Simulation summary

At the r2SCAN+U level, Cu3MgFe2O8 [R-3m] shows a largest atomic magnetic moment of 3.71 μ_B, a magnetisation μ_0M of 0.41 T, an abs(P(E_F)) of 100 % and an energetic preference for ferromagnetism over the lowest-lying alternative ordering of -188 meV per magnetic atom. At the r2SCAN level, the (01-12) surface of Sr2MgH6 [P-3m1] shows a surface formation energy of 0.6 J/m2. At the r2SCAN+rVV10 level, AgHg2BSe4 [Pmn2_1] shows a net magnetization of 0.0 Bohr magnetons per atom. According to r2SCAN, the (001) surface of SrRhSi2 [P21/m] has a surface formation energy of 1.0 J/m2.